DFT results

As2Se3 (C2/m), substitutional I impurity at the Se site (I_Se), 4i lattice site bonded to 3 As, mean bond length 2.58 Å, best-case growth environment, elemental-referenced chemical potentials of -1.06 eV (I) and -0.2 eV (Se); r2SCAN+rVV10 with HSE06 band edges (remark: not converged with the cell's size; not checked against measurements); formation energy with Fermi level at valence band top (charge +1) 0.57 eV; formation energy with Fermi level at valence band top (charge -1) 2.08 eV; formation energy with Fermi level in mid gap 1.10 eV
bare Pt(111), ordered monolayer of the phosphonic acid C4H11O3P (R-PO(OH)2 → RPO3H* + ½ H2, R = butyl), 4.28 molecules per nm², 2 per cell; rev-vdW-DF2 (remark: this kind of calculation missed its lab check; such tilts were far too large); mean tilt of the tails from the surface normal 43.5 degrees
non-crystalline In–Ga–Zn oxide with [In]:[Ga]:[Zn] = 5:1:6, O atom (neighbours Zn at 1.96 Å (which has 4 O), Zn at 2.02 Å (4 O), Zn at 2.08 Å (3 O), In at 2.26 Å (6 O); 2.35 Å from the defect) at an O vacancy (charge 0; the missing O was bonded to 4 Zn; nearest metals Zn at 1.6 Å, Zn at 1.6 Å, Zn at 1.7 Å, Zn at 2.1 Å and Ga at 3.5 Å); LAK with a full core hole on r2SCAN geometries (remark: such values missed their lab check; a learned potential made the glass); shift of the onset of the O K-edge absorption (relative to the same atom without the defect) -0.04 eV; shift of the centroid of the O K-edge absorption (relative to the same atom without the defect) 0.02 eV
H2O adsorbed on Mo(110) precovered with 1.1 PhMe per nm², surface cell area 1.75 nm²; rev-vdW-DF2; shortest bond from adsorbate O to surface Mo 2.33 Å; O-H bond length within the adsorbate 0.98 Å